Simulation summary

[r2SCAN+rVV10] hydroxylated α-cristobalite SiO2(101) (4.9 OH/nm², single silanols), etch step (*O)SnF3 + HF(g) + H2O(g) → *OH + H2O(g) + SnF4(g) (HF breaking the last Sn-O back bond, with H2O as the proton's relay; once the site has reacted with 2 HF; Sn in place of the reacting Si atom; the site also has a dative bond to *OH), cell area 1.63 nm² (remark: not checked against measurements; other bonds change too): reaction energy from separated reactants to separated products = 1.21 eV, reaction energy from separated reactants to adsorbed products = -1.26 eV
[harmonic transition-state theory on r2SCAN+rVV10//rev-vdW-DF2] splitting of chemisorbed AlClI2 into adsorbed AlClI and an iodine adatom on Al-terminated Al3Ta(110) (remark: the same calculation in rev-vdW-DF2 missed its lab check on barriers): log10 of the rate constant of the forward reaction in s⁻¹ at 200 °C = 7.9, log10 of the rate constant of the forward reaction in s⁻¹ at 300 °C = 8.8, log10 of the rate constant of the forward reaction in s⁻¹ at 400 °C = 9.3, log₁₀(k_−1/s⁻¹), reverse step, per site with θ = 1 for each reacting adsorbate, T = 300 °C = 11.4, log10 γ at 300 °C, γ = reaction probability per gas-surface collision = 0.0
[r2SCAN on r2SCAN+rVV10 geometries] Ru(0001) (clean surface), surface Ru atom (bonded to 9 Ru, and to Cl and Al of the adsorbate; level with the adsorbate-free surface's top heavy atom; one of 2 alike) beside intact adsorbed AlCl3, surface concentration Γ = 0.99 nm⁻² (remark: at best metastable, as a reacted form is lower): Bader atomic charge q(Ru) in the electronic ground state = 0.05 e, atoms-in-molecules (AIM) charge on Ru with the core vacancy present and its charge counted = -0.23 e
[B2GP-PLYP-D3(BJ)//ωB97X-D3(BJ)] gas-phase dissociative ionization e⁻ + SiF3(OMe) → SiF3⁺ + OCH3 + 2 e⁻ (remark: not checked against measurements): 0 K thermochemical threshold energy = 14.48 eV
[detailed balance with unit sticking on rev-vdW-DF2] NiF2 adsorbed on Ni/Si-terminated NiSi(010) (axes b < a < c) (remark: this method missed its lab check on binding energies; some starts fell apart, so it may be short-lived): log10 of the desorption rate constant in s⁻¹ at 200 °C = -17.5, log10 of the desorption rate constant in s⁻¹ at 300 °C = -11.5, log10 of the desorption rate constant in s⁻¹ at 400 °C = -7.4
[r²SCAN] amorphous indium gallium zinc oxide with an atomic ratio of In:Ga:Zn = 2:3:1, Ga atom (neighbours O at 1.84, 1.84, 1.86 and 1.87 Å; nearest metal Ga at 2.91 Å; 2.25 Å from the defect) at an O vacancy (charge +2; the missing O was bonded to 1 In and 2 Ga; nearest metals Ga at 2.2 Å, In at 2.3 Å, Ga at 2.4 Å, Ga at 3.4 Å and Zn at 3.5 Å) (remark: not checked against measurements; a learned potential made the glass; without the cell's charged background, about 0.2 eV higher per unit of positive charge; with the core hole its sign may differ): Ga 1s binding energy shift in the initial-state approximation, relative to the Ga mean in the pristine film = 0.29 eV, initial-state Ga 1s core-level binding energy shift relative to the same atom in the defect-free structure = 0.76 eV
[r2SCAN+rVV10] Sn(NMe2)4 adsorbed on a free monolayer of MoS2, with one top S in 16 missing, coverage 0.72 per nm², intact (remark: not checked against measurements): energy of adsorption, negative when adsorption is favorable = -0.79 eV
[RPBE//rev-vdW-DF2] reaction TiHCpCl2* + H* → TiCpCl2* + H2* on Al-terminated γ-TiAl(110) (remark: this method puts whole depositions too far uphill; may include the slab's own magnetism): energy of reaction with all species adsorbed separately = 0.55 eV
[ωB97M-V//ωB97X-D3(BJ)] gas-phase reaction e + MoF2Cl4 → MoF2Cl3 + Cl⁺ + 2e (remark: not checked against measurements; far from the other functionals): 0 K thermochemical threshold energy = 14.14 eV
[transition-state theory on HSE06-D3(BJ)//r2SCAN+rVV10] clean Si(001)-2×1, strained by −1.5% in its plane, reaction Ge2H6(g) → GeH3* + GeH3* (dissociative adsorption; the two halves go to facing atoms of two dimer rows) at whichever two nearby dimer atoms give the lowest path (bare Si and bare Si), 2.29 nm² cell (remark: r2SCAN+rVV10 missed its lab check on barriers; a state with two lone dangling bonds may have a lower, spin-polarized form): log10(rate/s⁻¹) per free site from the gas at 1 Torr, 400 °C = 3.5, log10(rate/s⁻¹) per free site from the gas at 1 Torr, 600 °C = 3.2, log10(rate/s⁻¹) per free site from the gas at 1 Torr, 800 °C = 3.0, log10(rate/s⁻¹) per free site from the gas at 1 Torr, 1000 °C = 2.9, log10 of the rate coefficient in s⁻¹ for crossing the barrier out of the adsorbed state at 400 °C = 8.5, log10 of the rate coefficient in s⁻¹ for crossing the barrier out of the adsorbed state at 600 °C = 9.4
[harmonic transition-state theory on RPBE//rev-vdW-DF2] reaction AlH(CH3)2* → Al(CH3)2* + H* on Al-terminated θ-CuAl2(001) precovered with 6.8 CH3 per nm², supercell area of 1.46 nm² (remark: the surface itself rearranges; the layer rearranges into a higher form than its reference, and a lower one may exist; the barrier may be too high, as the path starts above the reactants' lowest state): log₁₀(k_−1/s⁻¹), reverse step, per site with θ = 1 for each reacting adsorbate, T = 300 °C = 8.5
[LAK on r2SCAN geometries] indium zinc oxide (amorphous, 1 In per 3 Zn), O atom (bonded to 2 In and 2 Zn; 3.56 Å from the defect) at interstitial H (charge +1; as a hydroxyl; nearest metals Zn at 2.1 Å, Zn at 2.4 Å, In at 2.6 Å, In at 2.7 Å and Zn at 2.7 Å) (remark: such values missed their lab check; a learned potential made the glass; includes a lasting rearrangement of the glass): C_Q(¹⁷O) = 2.83 MHz
[PBE0-D3(BJ)//ωB97X-D3(BJ)] the gas-phase dissociation PdO(OH) → Pd(OH) + O (remark: not checked against measurements): 0 K bond dissociation energy = 2.84 eV
[r2SCAN+rVV10] Pca2₁ HfO2 with 12.5% Sm on cation sites, compensated by vacancies on 3.12% of O sites, at zero stress, one Hf28Sm4O62 SQS realization, spatially uniform switching, roles of polar and spacer layers exchanged: average anion displacement during polarization switching, measured against the cations = 0.474 Å, path-averaged effective charge of an anion = -1.96 e
[HSE06 on r2SCAN+rVV10 geometries] Sn_Al at the 180° (11-20) domain wall in wurtzite AlN, armchair polarity inversion boundary, +1 charge state, one defect for every 107 Å² of boundary (remark: not checked against measurements; uncorrected for its images' field, which can attract the wall): binding energy of the defect to the domain wall, positive for attraction = -0.001 eV, absolute energy difference between the two domains = 0.000 eV
[r2SCAN+rVV10] bare Cu(111) slab, RuO4 adsorbed on a full inhibitor layer of benzotriazole (bound by benzotriazole → C6H4N3* + ½ H2; 4.7 per nm²), less one molecule per cell,, surface cell area 1.48 nm² (remark: not checked against measurements; it binds more strongly between the inhibitors; the adsorbed precursor is ionized, so this holds only at about one per cell): adsorption energy for molecular (undissociated) adsorption, negative if favorable = -0.77 eV
[rev-vdW-DF2//r2SCAN+rVV10] bare α-Al2O3(0001), etch step CF4(g) → CF2 (on 1 O) + 2 F (each on 1 Al) (CF4 breaking its C-F bond), 1.37 nm² cell (remark: not checked against measurements): intrinsic activation energy (relative to the adsorbed reactant) = 1.61 eV, relative energy of the transition state, with the separated reactants as zero = 1.30 eV, transition-state energy relative to the final state, ETS − EFS = 3.73 eV, effective activation energy Ea,eff (largest uphill climb from any state to a later one) = 1.61 eV
[DD-r2SCAN] GaAs, ruthenium incorporated on the gallium sublattice, total magnetic moment 0 μB for q = +1 and 1 μB for q = 0 (remark: such values missed their lab check): vertical optical emission energy, conduction band to defect, charge +1 before capture = 0.56 eV, vertical excitation energy from the defect level to the CBM, initial charge state 0 = 0.87 eV, vertical optical emission energy, defect to valence band, charge 0 before capture = 0.48 eV, vertical excitation energy from the VBM to the defect level, initial charge state +1 = 0.79 eV
[r²SCAN] H interstitial in low-density amorphous InGaZnO4 (4.75 g/cm³), charge +1, hydroxyl O bonded to Ga at 1.96 Å and In at 2.20 and 2.49 Å, next O at 1.8 Å from H (remark: a learned potential made the glass; this method's wavenumbers just missed their lab check): harmonic O–H stretch wavenumber = 3381 cm⁻¹, O–H bond distance = 0.982 Å, QTAIM charge of H = 0.63 e
[PBEsol ΔSCF on r2SCAN+rVV10 geometries] amorphous HfO2 with 6.7 OH per nm², surface O atom (bonded to 2 H and Hf; donating an H bond to O; 1.1 Å below the adsorbate-free surface's top heavy atom) beside reacted MoOCl4 (split into Cl3MoO (on O) and Cl (on Hf)), coverage 0.84 per nm² (remark: its lab check passed, but had no case like this; one small patch, and a learned potential made the glass; other products may be lower): O 1s core-level binding energy (CLBE, from the surface's pre-adsorption vacuum level, aligned to one measured peak) = 538.27 eV, XPS chemical shift of O 1s from the substrate component = 3.76 eV
[PBEsol on rescaled r2SCAN geometries] hexagonal TaN [P-6m2, No. 187], fluorine interstitial, F2 partial pressure of 1 bar, provided no compound precipitates (remark: not checked against measurements): base-10 logarithm of the solid solubility of fluorine at 100 °C in atoms per matrix atom = -23.1, base-10 logarithm of the solid solubility of fluorine at 400 °C in atoms per matrix atom = -15.1, base-10 logarithm of the solid solubility of fluorine at 800 °C in atoms per matrix atom = -11.4
[r2SCAN+rVV10//PBE0-D3(BJ)] gas-phase reaction WOBr4 → WOBr3 + Br (remark: not checked against measurements): enthalpy of reaction at 298 K = 229.7 kJ mol⁻¹
[r2SCAN on r2SCAN+rVV10 geometries] 180° polarization domain wall on the (010) plane of orthorhombic Hf0.929La0.036Ta0.036O2 (space group No. 29, Pca2_1), tetragonal distortion pattern reversed across the wall, polar layers aligned, Pbca-like at the wall, single random configuration of 168 sites (remark: not checked against measurements; its three steps pass no Ta): mean barrier for the wall to move one step, held flat (with oxygen crossing the cation plane) = 297 mJ/m²
[optB88-vdW//rev-vdW-DF2] the reaction ZrCl* → Zr* + Cl* on Si-terminated ZrSi2(021) (axes c < a < b) (remark: the same calculation in rev-vdW-DF2 missed its lab check): activation energy from the adsorbed reactant = 1.37 eV